Computed values

formula	system	functional	remark	core-level C 1s binding-energy shift (relative to C bonded to 3 H and Si in gaseous SiMe3(OMe), after adding the adsorbate-free surface's work function) [eV]
bare C54-TiSi2(001)	C atom (in C3H9Si; bonded to 3 H and Si, and to Ti of the surface) of reacted SiMe3(OMe) (split into C3H9Si (on Si and Ti) and CH3O (on Ti)), coverage 0.64 per nm²	RPBE ΔSCF on r2SCAN+rVV10 geometries	not checked against measurements; the thin slab distorts; the surface is metastable, as it has a lower form; other products may be lower	-1.65